Computed values

compound & space group & functional & electron effective mass [m0] \\
\hline
NaHSe & Amm2 & LDA & 0.34 \\